{"formula": "AgSbO2", "sg": "Pma2", "xc": "TM", "median optical transition energy [eV]": 4.712}
{"formula": "CdAs2", "sg": "I4122", "xc": "DFT (LDA)", "median optical transition energy [eV]": 2.652}
{"formula": "NiAs-type BaO", "case": "(11-20) in-plane biaxial strain of -1.6%", "xc": "G0W0+BSE", "median optical transition energy [eV]": 7.137}
{"formula": "ordered Al0.625Ga0.375N", "sg": "C222", "xc": "TASK", "median optical transition energy [eV]": 10.70}
{"formula": "Al2SbP", "sg": "I-42d", "case": "at 1 GPa", "xc": "DFT-r2SCAN", "median optical transition energy [eV]": 4.527}
{"formula": "hafnium oxide HfO3", "sg": "Cmcm", "case": "+1% biaxial strain parallel to (010), zero out-of-plane strain", "xc": "r2SCAN+D3(BJ)", "median optical transition energy [eV]": 9.986, "strain energy [meV atom⁻¹]": 2.217, "average in-plane stress (tensile positive) [GPa]": 3.611}
{"formula": "ordered Cd0.75Hg0.25S", "sg": "R3m", "case": "(11-20) in-plane biaxial strain of +3%", "xc": "DFT-PBEsol", "median optical transition energy [eV]": 4.009, "strain energy [meV atom⁻¹]": 11.93, "average in-plane stress (tensile positive) [GPa]": 2.683}
{"formula": "Sc2BaTe4O12", "sg": "P-1", "case": "-3.6% axial strain in the [100] direction", "xc": "DFT-r2SCAN", "median optical transition energy [eV]": 7.782, "strain energy [meV atom⁻¹]": 4.936, "uniaxial stress (tension positive) [GPa]": -2.310}
{"formula": "CdI2-type SiS2", "sg": "P-3m1", "xc": "rev-vdW-DF2", "median optical transition energy [eV]": 6.131, "energy per atom referenced to the I4/mcm structure [meV atom⁻¹]": 32.76}
{"formula": "alpha-Mg2C3", "case": "P = 3 GPa", "xc": "HSE06+BSE", "median optical transition energy [eV]": 6.274}
{"formula": "lead selenide PbSe", "sg": "I4/mmm", "xc": "HSE06+BSE", "median optical transition energy [eV]": 2.860}
{"formula": "CdK2GeSe4", "sg": "I-4", "xc": "MS-B86bl", "median optical transition energy [eV]": 5.478}
{"formula": "MoW2S2Se2Te2", "sg": "P3m1", "xc": "DFT (LDA)", "median optical transition energy [eV]": 3.643}
{"formula": "barium calcium titanium oxide Ba2Ca4TiO8", "sg": "I4/mmm", "xc": "DFT-PBEsol", "median optical transition energy [eV]": 7.718}
{"formula": "SnK2H5F", "sg": "I4mm", "xc": "DFT-r2SCAN", "median optical transition energy [eV]": 7.824}
{"formula": "ZrCdSi2O7", "sg": "C2", "xc": "DFT-r2SCAN", "median optical transition energy [eV]": 10.77}
{"formula": "YbFCl", "sg": "P4/nmm", "case": "P = 3 GPa", "xc": "HSE06+BSE", "median optical transition energy [eV]": 10.17}
{"formula": "Ag2BeGeS4", "sg": "I-4", "xc": "DFT-r2SCAN", "median optical transition energy [eV]": 5.999}
{"formula": "montroydite (HgO)", "sg": "Pnma", "case": "ε = -2.4% along [010], all other strain components zero", "xc": "rev-vdW-DF2", "median optical transition energy [eV]": 4.859, "uniaxial stress (tension positive) [GPa]": -1.440}
{"formula": "AlGa2B2N5", "sg": "Imm2", "case": "applied [010]–[001] shear of +1.8%", "xc": "DFT-PBEsol", "median optical transition energy [eV]": 8.867, "strain energy [meV atom⁻¹]": 1.914, "shearing stress (τ) [GPa]": 3.886}
{"formula": "α-WO3", "sg": "P4/ncc", "case": "ε = +1.5% along [001], all other strain components zero", "xc": "DFT-r2SCAN", "median optical transition energy [eV]": 5.206, "strain energy [meV atom⁻¹]": 1.258, "uniaxial stress (tension positive) [GPa]": 2.288}
{"formula": "PbHg3S2Se2", "sg": "Cmm2", "xc": "DFT-PBEsol", "median optical transition energy [eV]": 3.236}
{"formula": "In2CaF4", "sg": "I4/mmm", "xc": "M05-2X", "median optical transition energy [eV]": 6.606}
{"formula": "Li6PO5I", "sg": "F-43m", "xc": "rSCAN", "median optical transition energy [eV]": 9.761}